Computed values

PBEsol gives B20 RuGe(100) surface (No. 198) a work function φ of 4.67 eV. r²SCAN+rVV10 predicts that strontium aluminum niobate (No. 225) has a bulk modulus K of 189 GPa. r2SCAN predicts that CaY2BeO5 (calcium yttrium beryllium oxide) (No. 62) has a net magnetization of 0.00 μ_B/atom. HSE06 gives MgAl2Ge2O8 (P-1) a theoretical bandgap of 5.64 eV. r²SCAN+rVV10 gives RbK2Ag3As2 (R-3m) a r2SCAN-BTE phonon thermal conductivity at 300 K, maximised over all directions of 1.22 W/m-K. DD-RSH-CAM gives karrooite (magnesium dititanate) (No. 63) a theoretical smallest vertical gap relative to the band gap E_g, both from DD-RSH-CAM of 0.06 eV. HSE06 gives K2Ga3 intermetallic (No. 139) a theoretical minimum direct band gap of 0.87 eV and a theoretical SOC-corrected band gap of 0.71 eV. r²SCAN+rVV10 predicts that Hg2CdSe2S (Cmc21) has a shear modulus of 13 GPa and a Young's modulus of elasticity of 37 GPa.